compound; space group; method; cell parameter a [Å]; lattice parameter b [Å]; length of lattice vector c [Å]; ρ [g cm⁻³]; ⟨dNN⟩ [Å]; cell angle beta (conventional cell) [degrees]
bismuth diselenide; C2/m; HSE06+D3; 16.67; 4.159; 12.18; 7.281; 2.585; 127.6